DFT results

| compound | case | theory | average F–Si bond length over 2 bonds to the defect F [angstrom] |
|---|---|---|---|
| 4H-silicon carbide | Sc_Si-F_i associate, 4H, q = -2, Cs symmetry | RPBE at r²SCAN's lattice | 1.916 |